Relaxed structures from a DFT study of these cases:
- W on Zn's site with added H near the interface of amorphous Al2O3 on amorphous InGaZn4O7
- W on Zn's site near the interface of amorphous Al2O3 on amorphous InGaZn4O7

They can include metastable forms and reference structures, such as a clean host or a free molecule. Learned potentials proposed many of the starting structures, and made any amorphous part.

A periodic cell (Al52Ga11In11O155WZn43, charge +2), relaxed in r2SCAN:
273
Lattice="11 0 0 0 11 0 0 0 25.5228" pbc="T T T"
O 2.157 0.281 0.033
Al 3.591 1.317 0.025
Zn 0.529 1.312 0.114
Zn 3.55 4.312 0.108
Zn 2.42 6.774 0.109
O 5.495 3.877 0.181
O 8.544 7.728 0.189
Al 10.637 4.578 0.342
Zn 5.04 8.634 0.339
Ga 6.627 0.466 0.463
Zn 10.507 7.89 0.523
O 6.979 9.703 0.578
In 7.477 5.792 0.656
O 3.147 8.75 0.762
Zn 8.616 2.253 1.374
O 5.88 7.208 1.402
O 2.918 5.568 1.463
O 3.921 1.851 1.693
O 10.424 1.529 1.789
O 7.725 3.852 2.044
O 6.817 1.317 2.089
O 10.781 4.426 2.145
In 7.677 8.393 2.105
In 5.678 3.144 2.265
O 0.682 7.62 2.296
Zn 4.4 6.475 2.377
Zn 1.233 5.744 2.523
Zn 2.293 8.784 2.527
O 8.352 6.468 2.558
Zn 10.643 10.838 2.65
O 9.455 9.369 2.895
Ga 3.024 0.891 2.991
O 1.64 10.603 3.007
Zn 0.309 2.723 3.156
O 4.841 4.822 3.308
In 8.912 4.714 3.551
Zn 6.328 0.464 3.721
O 3.675 7.833 3.68
O 6.861 9.508 3.662
O 2.126 2.321 3.848
Zn 10.415 7.774 3.809
O 4.376 10.883 3.773
O 1.872 5.418 4.426
Zn 5.168 8.89 4.376
O 5.306 2.437 4.461
In 3.371 3.837 4.629
Ga 8.614 9.983 4.551
O 10.172 3.248 4.74
O 10.28 0.134 4.758
Zn 5.698 5.758 4.806
O 9.899 6.113 4.875
Zn 1.047 10.375 4.938
Zn 2.408 7.225 5.033
O 7.476 4.888 5.202
O 0.87 8.443 5.169
O 7.662 0.427 5.254
Zn 4.468 0.775 5.492
O 6.364 7.401 5.536
O 9.008 8.438 5.466
Zn 9.472 1.62 5.831
In 0.309 4.802 5.756
Ga 8.178 6.706 5.761
O 2.579 0.177 6.099
O 4.572 4.715 6.072
In 6.386 3.259 6.202
O 4.661 9.65 6.226
O 1.82 3.537 6.633
Zn 1.542 1.617 6.935
O 3.003 7.796 6.938
In 10.635 8.245 6.945
O 5.372 1.421 7.032
Zn 7.079 0.317 7.14
O 8.058 2.171 7.21
Zn 5.957 8.312 7.249
W 3.062 9.613 7.257
O 0.496 6.197 7.388
O 10.742 1.455 7.563
O 8.556 6.646 7.577
O 1.281 9.777 7.692
Zn 4.654 5.273 7.916
O 6.181 4.079 8.188
O 6.89 9.754 8.313
Zn 2.123 6.702 8.356
Ga 1.995 3.781 8.497
O 5.557 6.883 8.478
Zn 4.36 1.483 8.628
Zn 9.824 2.812 8.637
Zn 7.296 5.682 8.761
O 3.81 10.202 8.766
Zn 0.104 10.975 8.808
O 2.573 2.044 8.851
Zn 10.175 5.7 8.881
Zn 7.125 2.609 8.972
In 8.686 8.564 8.954
O 3.096 5.117 9.087
O 8.75 4.414 9.312
O 0.41 3.966 9.39
O 9.602 10.278 9.842
O 5.778 1.396 9.922
O 2.4 7.771 9.874
O 8.677 2.078 10.155
O 10.506 7.078 10.229
Zn 5.939 10.267 10.159
O 7.647 7.256 10.261
Zn 5.653 7.33 10.357
O 1.277 10.985 10.37
In 2.88 9.586 10.841
Ga 8.658 0.455 10.993
In 2.212 1.732 11.064
Ga 1.109 7.261 11.084
Ga 8.479 3.717 11.17
Zn 3.53 5.14 11.215
O 4.86 8.914 11.16
O 6.636 3.907 11.319
Ga 5.461 2.463 11.419
O 3.767 3.207 11.386
Zn 0.446 4.431 11.361
Zn 10.826 10.012 11.528
O 7.225 10.528 11.521
O 3.652 0.34 11.746
Zn 8.987 7.007 11.674
O 9.648 4.994 11.823
O 5.019 6.197 11.878
O 1.769 5.771 12.034
O 1.236 8.799 12.083
O 0.761 2.712 12.176
O 9.869 0.464 12.35
O 9.457 8.671 12.633
Zn 6.491 5.311 12.775
O 8.482 2.676 12.894
Zn 4.809 7.865 12.971
O 5.694 1.654 13.139
Zn 7.819 9.591 13.1
Ga 10.231 2.075 13.228
Al 4.211 0.536 13.396
O 8.02 6.275 13.565
Zn 9.702 5.353 13.785
Zn 0.015 8.584 13.758
O 3.07 7.55 13.851
Al 2.063 6.086 14.038
Ga 7.157 2.454 14.144
Zn 4.359 3.263 14.111
O 6.373 8.346 14.096
O 3.219 1.676 14.17
Zn 1.624 2.729 14.174
O 2.773 4.439 14.221
O 0.268 6.674 14.227
O 6.214 4.099 14.335
O 4.266 9.993 14.308
O 10.514 3.77 14.393
O 0.262 1.327 14.503
O 7.23 10.657 14.633
O 1.273 9.654 14.818
Al 2.891 8.935 14.934
Al 7.593 7.323 14.965
Al 5.809 9.779 15.276
Al 0.401 0.016 15.575
O 7.831 1.908 15.775
O 9.079 7.846 15.797
Al 8.16 0.2 15.995
O 4.37 5.691 16.018
O 1.865 6.019 15.981
O 9.742 10.433 15.95
O 4.598 3.232 16.148
Al 10.765 3.774 16.118
Al 5.926 4.797 16.069
Al 0.227 6.709 16.067
Al 2.989 4.436 16.162
O 6.844 6.387 16.223
O 1.51 3.267 16.26
O 5.326 0.163 16.555
O 10.129 5.428 16.593
O 3.208 8.432 16.58
O 6.386 8.904 16.707
O 7.411 4.164 16.982
Al 9.749 8.97 16.962
O 0.932 0.518 17.093
Al 4.845 1.782 17.128
O 0.356 8.205 17.051
O 9.863 2.866 17.253
Al 3.523 6.494 17.415
Al 1.619 2.001 17.542
Al 7.968 2.543 17.549
Al 8.566 5.376 17.548
O 7.742 0.029 17.729
Al 6.428 7.467 17.808
Al 1.946 8.669 17.824
O 3.288 1.546 17.949
O 3.081 4.726 17.941
Al 6.085 10.252 17.987
O 6.17 2.349 18.213
O 5.03 6.558 18.442
O 7.79 6.606 18.57
O 2.418 7.201 18.618
O 9.476 9.423 18.662
O 1.093 2.939 18.934
O 2.231 10.033 18.858
O 8.789 1.904 19.109
Al 10.202 3.074 19.116
O 9.168 4.571 19.098
O 5.973 8.825 19.085
Al 8.941 0.139 19.248
O 5.088 0.15 19.322
Al 3.323 0.355 19.267
Al 2.498 4.182 19.491
Al 5.73 3.096 19.732
O 3.925 3.095 20.123
O 6.442 4.691 20.06
O 1.117 5.292 20.06
Al 5.174 5.926 20.087
O 0.714 8.406 20.15
Al 9.986 8.491 20.063
Al 8.173 5.613 20.156
O 10.665 0.248 20.272
Al 1.996 6.957 20.325
Al 1.169 10.138 20.424
O 9.341 6.971 20.476
O 3.55 5.571 20.645
Al 5.013 8.64 20.566
O 7.744 10.8 20.555
O 2.427 0.425 20.806
Al 6.097 0.339 20.863
O 10.524 3.035 20.959
O 3.28 8.329 20.975
O 5.898 2.065 21.162
O 5.819 7.157 21.203
Al 0.54 4.388 21.432
O 9.491 9.171 21.645
Al 10.725 1.429 21.676
O 5.26 9.989 21.651
Al 4.255 2.614 21.857
O 8.333 5.543 22.029
O 2.141 3.784 22.082
O 1.791 6.619 22.142
Al 8.993 7.295 22.189
Al 8.387 10.474 22.227
O 0.926 10.054 22.382
O 9.211 1.123 22.522
Al 3.253 5.335 22.515
Al 2.326 0.307 22.592
Al 2.927 8.076 22.732
O 3.936 1.144 22.797
O 4.676 4.073 22.827
O 6.81 0.312 22.991
O 1.04 1.601 22.971
O 10.753 4.827 22.983
O 7.602 7.922 23.02
Al 5.935 7.222 23.086
O 4.162 6.839 23.186
Al 8.915 4.584 23.348
O 10.38 7.49 23.299
O 7.517 3.376 23.406
Al 10.586 9.3 23.399
Al 5.043 10.55 23.377
Al 7.868 1.657 23.529
O 3.228 9.838 23.502
Al 0.743 6.364 23.654
Al 1.611 3.262 23.781
O 8.94 9.942 23.901
Al 6.004 4.208 23.998
O 2.277 5.115 24.138
O 5.725 8.87 24.081
O 6.481 5.874 24.217
O 1.868 7.877 24.194
Al 7.695 8.864 24.563
O 2.974 2.714 24.775
Al 2.074 9.54 25.017
O 5.017 0.383 25.085
O 0.359 3.164 25.105
O 9.031 4.738 25.132
O 0.256 9.531 25.134
O 7.997 1.447 25.255
O 0.34 6.15 25.476

A periodic cell (Al52Ga11In11O155WZn43, charge +3, net moment 1 μB), relaxed in r2SCAN:
273
Lattice="11 0 0 0 11 0 0 0 25.5228" pbc="T T T"
O 2.143 0.285 -0.001
Al 3.584 1.316 0.021
Zn 3.604 4.318 0.045
O 0.346 6.199 -0.001
Zn 10.294 7.859 0.006
Zn 0.538 1.353 0.126
O 8.395 7.697 0.129
O 5.564 3.929 0.167
Zn 2.411 6.805 0.151
Al 10.642 4.599 0.361
Zn 5.059 8.611 0.354
Ga 6.605 0.499 0.486
In 7.436 5.739 0.619
O 6.935 9.722 0.581
O 3.16 8.75 0.716
Zn 8.607 2.29 1.398
O 3.006 5.546 1.419
O 5.971 7.167 1.409
O 3.954 1.869 1.675
O 10.42 1.54 1.781
O 6.839 1.359 2.104
O 7.745 3.961 2.07
In 7.68 8.425 2.09
O 10.806 4.423 2.156
In 5.697 3.177 2.289
Zn 4.478 6.431 2.377
Zn 1.381 5.538 2.531
Zn 2.484 8.895 2.526
O 8.646 6.58 2.604
Zn 10.683 10.821 2.588
O 1.107 7.473 2.831
O 9.529 9.316 2.891
O 1.696 10.642 2.933
Ga 3.078 0.943 3.008
Zn 0.316 2.701 3.186
Zn 10.27 7.494 3.332
O 4.909 4.836 3.372
O 3.868 7.852 3.593
In 8.93 4.757 3.654
O 6.954 9.55 3.684
Zn 6.348 0.564 3.799
O 4.403 10.924 3.819
O 2.151 2.328 3.867
Zn 5.27 8.903 4.406
O 5.399 2.438 4.47
O 1.936 5.29 4.471
Ga 8.716 10.024 4.548
Zn 2.314 7.194 4.579
O 10.345 0.191 4.674
In 3.457 3.777 4.726
O 10.187 3.306 4.759
Zn 5.774 5.788 4.878
Zn 1.121 10.522 4.866
O 10.023 6.321 5.056
O 7.762 0.495 5.215
O 7.596 5.009 5.326
O 1.56 8.708 5.509
Zn 4.397 0.625 5.621
O 6.457 7.455 5.57
Zn 9.501 1.632 5.832
In 0.386 4.76 5.835
O 9.082 8.679 5.757
Ga 8.248 6.872 5.913
O 4.682 4.699 6.114
O 2.468 0.17 6.199
In 6.429 3.253 6.224
O 4.494 9.535 6.192
O 1.917 3.519 6.736
In 10.834 8.029 6.657
Zn 1.552 1.63 7.021
Zn 7.136 0.311 7.086
O 5.368 1.368 7.068
O 8.078 2.168 7.211
O 3.169 7.624 7.238
W 2.854 9.381 7.166
Zn 5.854 8.34 7.26
O 0.551 6.204 7.454
O 10.745 1.427 7.61
O 8.768 6.973 7.756
O 1.036 9.423 7.855
Zn 4.724 5.25 7.96
O 6.929 9.724 8.12
O 6.285 4.096 8.207
Zn 2.142 6.569 8.501
O 5.674 6.858 8.492
Zn 4.298 1.201 8.642
Zn 9.857 2.841 8.63
Ga 2.083 3.693 8.622
O 3.528 10.155 8.673
Zn 7.372 5.692 8.826
Zn 0.217 10.949 8.835
Zn 7.096 2.537 8.943
O 2.593 1.973 9.039
Zn 10.224 5.756 8.966
O 3.205 5.034 9.163
In 8.334 8.634 9.226
O 8.823 4.432 9.31
O 0.46 4.021 9.407
O 9.639 10.186 9.716
O 5.759 1.426 9.97
O 8.662 2.065 10.13
O 2.43 7.559 10.061
O 10.458 7.159 10.282
O 7.567 7.105 10.401
Zn 5.568 7.269 10.381
O 1.247 10.97 10.506
Zn 5.596 10.51 10.74
Ga 8.656 0.384 10.819
In 2.794 9.496 10.761
Ga 8.484 3.71 11.161
Zn 3.462 5.212 11.23
Ga 1.034 7.218 11.201
O 4.761 8.807 11.209
O 7.366 10.178 11.237
In 2.244 1.685 11.305
O 6.654 3.965 11.302
Ga 5.445 2.583 11.387
Zn 0.421 4.384 11.382
O 3.761 3.282 11.534
O 3.864 0.212 11.573
Zn 10.79 9.966 11.582
Zn 8.97 6.959 11.752
O 9.631 4.984 11.859
O 4.986 6.158 11.946
O 0.567 2.635 12.123
O 1.696 5.725 12.125
O 1.211 8.78 12.148
O 9.675 0.355 12.332
O 9.452 8.619 12.698
Zn 6.488 5.304 12.799
O 8.401 2.65 12.883
Zn 4.781 7.821 13.005
O 5.609 1.657 13.12
Zn 7.887 9.676 13.085
Ga 10.112 1.979 13.186
Al 4.16 0.504 13.302
O 2.875 1.612 13.532
O 8.002 6.251 13.611
Zn 9.689 5.327 13.832
Zn 10.992 8.532 13.836
Zn 4.195 3.237 13.904
O 3.054 7.521 13.896
Ga 7.083 2.423 14.148
Al 2.045 6.056 14.082
O 6.36 8.397 14.07
Zn 1.438 2.733 14.205
O 2.643 4.379 14.244
O 0.271 6.627 14.316
O 4.217 10.04 14.303
O 10.446 3.723 14.436
O 6.147 4.056 14.352
O 0.124 1.262 14.488
O 7.191 10.722 14.575
O 1.24 9.646 14.845
Al 7.592 7.385 14.943
Al 2.863 8.941 14.931
Al 5.79 9.794 15.251
Al 0.33 10.984 15.588
O 7.786 1.912 15.773
O 9.08 7.806 15.808
O 4.2 2.851 15.868
O 9.675 10.389 15.947
Al 8.117 0.199 15.987
Al 6.037 4.895 15.989
O 4.376 5.453 16.04
Al 2.978 4.243 16.147
O 1.936 6.007 16.055
Al 0.282 6.664 16.146
Al 10.691 3.725 16.158
O 6.737 6.496 16.157
O 1.412 3.196 16.286
O 5.283 0.121 16.548
O 3.226 8.454 16.562
O 10.172 5.399 16.671
O 6.478 8.957 16.678
O 7.442 4.218 16.943
Al 9.729 8.937 16.971
O 0.846 0.488 17.111
Al 4.724 1.721 17.07
O 0.352 8.192 17.077
O 9.779 2.845 17.306
Al 3.462 6.346 17.379
Al 7.894 2.536 17.536
Al 1.546 1.954 17.593
Al 8.625 5.355 17.614
O 7.708 0.105 17.733
Al 6.391 7.476 17.761
Al 1.975 8.642 17.808
O 3.065 4.589 17.94
O 3.219 1.504 17.985
Al 6.079 10.26 17.971
O 6.046 2.431 18.09
O 4.993 6.531 18.378
O 7.757 6.599 18.529
O 2.403 7.146 18.585
O 9.433 9.437 18.655
O 2.237 10.002 18.855
O 1.02 2.906 18.975
O 5.911 8.816 19.031
Al 8.908 0.164 19.245
O 8.674 1.937 19.167
Al 10.127 3.058 19.167
O 9.152 4.589 19.165
O 5.098 0.166 19.31
Al 3.326 0.322 19.278
Al 2.455 4.132 19.508
Al 5.68 3.091 19.679
O 6.404 4.683 20.033
O 1.086 5.28 20.049
Al 5.135 5.918 20.028
O 3.894 3.069 20.136
O 0.69 8.399 20.136
Al 9.963 8.511 20.051
O 10.644 0.265 20.247
Al 8.107 5.637 20.166
Al 1.976 6.941 20.296
Al 1.156 10.137 20.394
O 9.263 7.018 20.468
Al 4.991 8.634 20.535
O 3.524 5.557 20.62
O 7.729 10.758 20.553
O 2.414 0.419 20.793
Al 6.093 0.334 20.855
O 3.264 8.321 20.946
O 10.469 3.036 21.006
O 5.91 2.066 21.117
O 5.804 7.142 21.145
Al 0.505 4.393 21.428
O 5.251 9.975 21.635
Al 10.716 1.418 21.681
O 9.524 9.189 21.663
Al 4.286 2.596 21.843
O 8.32 5.561 22.036
O 2.106 3.8 22.07
O 1.772 6.631 22.118
Al 8.971 7.303 22.189
Al 8.35 10.453 22.227
O 0.92 10.076 22.344
O 9.211 1.081 22.533
Al 3.241 5.328 22.484
Al 2.322 0.315 22.573
Al 2.918 8.071 22.704
O 3.944 1.132 22.774
O 4.667 4.061 22.816
O 7.561 7.981 22.941
O 6.794 0.312 22.983
O 1.04 1.605 22.966
O 10.742 4.869 22.98
Al 5.919 7.213 23.027
O 4.154 6.831 23.142
Al 8.922 4.585 23.335
O 10.359 7.504 23.348
Al 10.563 9.359 23.314
O 7.538 3.369 23.388
Al 5.022 10.556 23.363
Al 7.875 1.644 23.536
O 3.211 9.835 23.474
Al 0.78 6.353 23.642
Al 1.617 3.265 23.77
O 8.902 9.922 23.911
Al 6.022 4.213 23.952
O 2.261 5.124 24.123
O 6.486 5.883 24.148
O 5.699 8.86 24.076
O 1.872 7.862 24.184
Al 7.59 8.889 24.52
O 2.989 2.718 24.756
Al 2.063 9.542 24.981
O 5.01 0.389 25.074
O 0.368 3.2 25.097
O 9.046 4.771 25.122
O 0.238 9.535 25.065
O 7.983 1.467 25.267

A periodic cell (Al52Ga11In11O155WZn43, charge +4), relaxed in r2SCAN:
273
Lattice="11 0 0 0 11 0 0 0 25.5228" pbc="T T T"
O 2.155 0.293 0.028
Al 3.593 1.327 0.026
Zn 3.617 4.328 0.049
O 0.354 6.213 0.01
Zn 10.302 7.875 0.001
Zn 0.547 1.362 0.099
Zn 2.453 6.799 0.105
O 8.4 7.7 0.135
O 5.586 3.959 0.175
Zn 5.066 8.632 0.346
Al 10.644 4.617 0.362
Ga 6.622 0.511 0.478
In 7.424 5.75 0.597
O 6.941 9.733 0.58
O 3.17 8.753 0.715
Zn 8.623 2.311 1.384
O 3.009 5.564 1.42
O 5.979 7.178 1.408
O 3.968 1.886 1.682
O 10.44 1.57 1.783
O 6.855 1.374 2.099
O 7.77 3.979 2.08
In 7.686 8.439 2.082
O 10.804 4.446 2.166
In 5.72 3.191 2.278
Zn 4.478 6.453 2.366
Zn 1.37 5.588 2.502
Zn 2.481 8.904 2.512
Zn 10.698 10.845 2.565
O 8.651 6.623 2.663
O 1.095 7.504 2.862
O 9.529 9.361 2.862
O 1.702 10.654 2.946
Ga 3.084 0.954 3.003
Zn 0.333 2.721 3.181
O 4.929 4.856 3.356
Zn 10.261 7.546 3.373
O 3.866 7.863 3.594
In 8.958 4.779 3.653
O 6.951 9.561 3.677
Zn 6.346 0.576 3.787
O 4.406 10.94 3.824
O 2.167 2.348 3.865
O 1.955 5.301 4.45
Zn 5.274 8.91 4.393
O 5.412 2.461 4.456
Ga 8.72 10.049 4.52
Zn 2.311 7.213 4.576
O 10.349 0.214 4.674
In 3.482 3.797 4.684
O 10.215 3.321 4.771
Zn 5.791 5.795 4.867
Zn 1.107 10.506 4.867
O 10.048 6.285 5.073
O 7.764 0.506 5.201
O 7.609 5.018 5.323
O 1.535 8.699 5.53
Zn 4.394 0.604 5.628
O 6.471 7.459 5.564
O 9.132 8.648 5.649
Zn 9.512 1.639 5.84
In 0.422 4.774 5.816
Ga 8.261 6.878 5.896
O 4.682 4.707 6.099
O 2.454 0.163 6.198
In 6.426 3.258 6.215
O 4.481 9.525 6.185
O 1.894 3.527 6.736
In 10.809 8.014 6.701
Zn 1.569 1.627 7.043
Zn 7.139 0.328 7.073
O 5.36 1.374 7.055
O 8.071 2.174 7.193
O 3.166 7.622 7.239
Zn 5.861 8.347 7.247
W 2.843 9.376 7.163
O 0.564 6.184 7.455
O 10.749 1.439 7.612
O 8.829 7.045 7.732
Zn 4.732 5.265 7.946
O 1.02 9.41 7.863
O 6.95 9.727 8.08
O 6.293 4.109 8.189
Zn 2.142 6.574 8.51
O 5.697 6.865 8.48
Zn 4.311 1.203 8.648
Ga 2.093 3.7 8.62
Zn 9.895 2.841 8.666
O 3.515 10.155 8.665
Zn 7.382 5.699 8.833
Zn 0.229 10.955 8.839
Zn 7.112 2.559 8.937
O 2.591 1.965 8.989
Zn 10.238 5.762 8.988
O 3.215 5.041 9.143
O 8.835 4.441 9.287
In 8.316 8.671 9.26
O 0.472 4.023 9.411
O 9.645 10.208 9.702
O 5.776 1.433 9.96
O 8.669 2.079 10.126
O 2.439 7.565 10.063
O 10.472 7.171 10.281
O 7.578 7.102 10.387
Zn 5.57 7.27 10.375
O 1.257 10.983 10.505
Ga 8.666 0.397 10.816
In 2.804 9.501 10.769
Zn 5.605 10.523 10.762
Ga 8.486 3.715 11.168
Zn 3.466 5.217 11.232
Ga 1.043 7.232 11.209
O 4.773 8.812 11.202
O 7.386 10.159 11.197
In 2.248 1.692 11.31
O 6.656 3.978 11.283
Ga 5.444 2.596 11.375
Zn 0.432 4.391 11.398
O 3.752 3.28 11.464
O 3.875 0.22 11.569
Zn 10.803 9.99 11.604
O 9.636 4.991 11.847
Zn 8.977 6.965 11.755
O 4.994 6.162 11.936
O 0.561 2.634 12.104
O 1.705 5.731 12.117
O 1.222 8.796 12.149
O 9.667 0.366 12.336
O 9.461 8.632 12.682
Zn 6.492 5.31 12.799
O 8.402 2.66 12.874
Zn 4.79 7.825 13.007
O 5.615 1.673 13.105
Zn 7.896 9.687 13.079
Ga 10.117 1.995 13.193
Al 4.169 0.515 13.301
O 2.893 1.636 13.515
O 8.011 6.261 13.598
Zn 9.694 5.33 13.833
Zn 10.984 8.535 13.847
Zn 4.213 3.247 13.928
O 3.062 7.527 13.888
Ga 7.089 2.43 14.146
Al 2.054 6.062 14.088
O 6.372 8.408 14.059
Zn 1.452 2.733 14.217
O 2.653 4.384 14.233
O 6.152 4.065 14.348
O 0.276 6.627 14.305
O 4.222 10.049 14.297
O 10.445 3.717 14.429
O 0.149 1.255 14.466
O 7.193 10.738 14.56
O 1.244 9.646 14.843
Al 7.601 7.395 14.937
Al 2.868 8.945 14.929
Al 5.798 9.805 15.246
Al 0.336 10.988 15.585
O 7.795 1.923 15.766
O 9.099 7.818 15.786
O 4.204 2.86 15.875
O 9.678 10.398 15.937
Al 8.121 0.208 15.981
Al 6.042 4.906 15.992
O 4.381 5.464 16.033
O 1.937 6.013 16.044
O 6.746 6.506 16.149
Al 0.283 6.672 16.141
Al 10.692 3.73 16.155
Al 2.982 4.256 16.15
O 1.415 3.204 16.28
O 5.291 0.131 16.541
O 3.232 8.455 16.558
O 10.171 5.404 16.657
O 6.498 8.97 16.67
O 7.445 4.224 16.941
Al 9.734 8.946 16.966
O 0.849 0.497 17.105
Al 4.73 1.728 17.076
O 0.356 8.198 17.073
O 9.782 2.85 17.304
Al 3.471 6.363 17.376
Al 7.898 2.538 17.538
Al 1.548 1.962 17.591
Al 8.63 5.358 17.612
O 7.715 0.126 17.729
Al 6.402 7.488 17.758
Al 1.979 8.65 17.807
O 3.07 4.605 17.937
O 3.221 1.515 17.984
Al 6.088 10.271 17.966
O 6.051 2.441 18.093
O 5.004 6.541 18.373
O 7.768 6.609 18.522
O 2.409 7.156 18.584
O 9.436 9.448 18.65
O 2.241 10.012 18.852
O 1.024 2.918 18.971
O 5.917 8.828 19.024
Al 8.915 0.176 19.245
O 8.68 1.949 19.172
Al 10.133 3.068 19.168
O 9.162 4.599 19.163
O 5.103 0.176 19.302
Al 3.329 0.332 19.276
Al 2.459 4.143 19.502
Al 5.685 3.106 19.68
O 6.411 4.698 20.034
Al 5.141 5.933 20.026
Al 9.967 8.523 20.047
O 3.898 3.084 20.135
O 1.093 5.289 20.051
O 0.694 8.408 20.134
O 10.65 0.274 20.247
Al 8.115 5.648 20.163
Al 1.98 6.952 20.294
Al 1.162 10.146 20.392
O 9.266 7.03 20.467
Al 4.994 8.651 20.53
O 3.531 5.573 20.621
O 7.734 10.769 20.552
Al 6.097 0.347 20.843
O 2.419 0.432 20.792
O 3.267 8.338 20.945
O 10.48 3.046 21.01
O 5.911 2.077 21.117
O 5.805 7.159 21.144
Al 0.514 4.402 21.43
O 5.255 9.993 21.631
Al 10.724 1.426 21.683
O 9.53 9.199 21.664
Al 4.287 2.608 21.841
O 8.33 5.571 22.036
O 2.114 3.812 22.08
O 1.776 6.642 22.119
Al 8.976 7.315 22.187
Al 8.354 10.462 22.226
O 0.928 10.087 22.345
O 9.219 1.088 22.534
Al 3.247 5.343 22.481
Al 2.329 0.326 22.571
Al 2.919 8.089 22.7
O 3.947 1.148 22.781
O 4.669 4.071 22.82
O 7.566 7.99 22.942
O 6.802 0.323 22.992
O 1.045 1.613 22.983
O 10.752 4.878 22.988
Al 5.92 7.231 23.02
O 4.154 6.85 23.148
Al 8.932 4.594 23.332
Al 10.569 9.373 23.311
O 7.545 3.381 23.39
O 10.361 7.516 23.354
Al 5.03 10.574 23.359
Al 7.884 1.656 23.532
O 3.216 9.852 23.481
Al 0.78 6.368 23.64
Al 1.623 3.28 23.776
Al 6.03 4.226 23.941
O 8.908 9.931 23.913
O 2.273 5.143 24.131
O 6.485 5.897 24.141
O 5.706 8.875 24.073
O 1.87 7.882 24.18
Al 7.597 8.898 24.516
O 2.993 2.731 24.769
Al 2.069 9.555 24.982
O 5.021 0.405 25.08
O 0.375 3.217 25.107
O 9.046 4.782 25.126
O 0.243 9.557 25.07
O 8.001 1.481 25.266
